Computed values

CsZnRuF6 (Imma)
functional: r²SCAN
energy above hull: 25 meV/atom
cohesive energy: 3.95 eV/atom
density: 4.75 g/cm³